DFT results

Formula  System  Theory  Average length of the stretching bonds [angstrom]  Cartesian IFC between the bonded atoms in the bond direction [eV/Å²]
α-cristobalite SiO₂(101) surface with 4.9 single silanol groups per nm²  band of the antisymmetric Si-C stretch of CH3 bonded to Si (mixed with the rock of CH3 bonded to Si; one mode per cell) at the reacting site before the step O-SiMe3* + InMe3 → O-InMe2* + SiMe4 (earlier: SiMe3(NMe2) binds at O-H and loses NMe2 as HNMe2), cell area 1.6 nm²  r2SCAN+rVV10  1.860  15.3